La5Si2O12 in No. 12 by PBEsol → speed of sound (shear waves, polycrystal) 3.082 km/s, θ_D from elastic constants 426.2 K
Ga3AlNSb2As in Pm by PET-MAD-S 1.6 (machine-learned potential) → speed of sound (shear waves, polycrystal) 2.580 km/s, θ_D from elastic constants 306.4 K
MnGaAl in P42/mmc by PBEsol → speed of sound (shear waves, polycrystal) 3.739 km/s, θ_D from elastic constants 495.3 K
Pt4SO3 in I-42m by PET-OMAD-S (machine-learned potential) → speed of sound (shear waves, polycrystal) 1.613 km/s, θ_D from elastic constants 226.4 K
SnGe2SiO8 in No. 12 by PBEsol → speed of sound (shear waves, polycrystal) 4.679 km/s, θ_D from elastic constants 727.4 K
PBiO5 in C2/c by PBEsol → speed of sound (shear waves, polycrystal) 2.388 km/s, θ_D from elastic constants 329.7 K
GaPSSe3 in No. 1 by PBEsol → speed of sound (shear waves, polycrystal) 1.882 km/s, θ_D from elastic constants 213.4 K
Nb3K2RbO9 in No. 156 by PET-MAD-S 1.6 (machine-learned potential) → speed of sound (shear waves, polycrystal) 2.664 km/s, θ_D from elastic constants 376.1 K